Computed values

* PaSO (space group F-43m), P substituting for S, 1 in 8: PBEsol energy of substitution 1.45 eV
* Cu<sub>3</sub>Sn (space group P6<sub>3</sub>/mmc, hexagonal), Cd<sub>Sn</sub> defect, 1 in 6: LDA (remark: doubtful: it includes the strain energy of another functional's geometry) energy of substitution 0.06 eV
* ordered Hg<sub>0.5</sub>Zn<sub>0.5</sub>Se<sub>0.5</sub>Te<sub>0.5</sub> (space group R3m, rhombohedral), P<sub>Te</sub> defect, 1 in 7: LAK (remark: doubtful: it includes the strain energy of another functional's geometry) energy of substitution 0.64 eV
* KGaF<sub>4</sub> (space group I-4m2, tetragonal), Zn<sub>Ga</sub> defect, 1 in 5: PBEsol energy of substitution 3.76 eV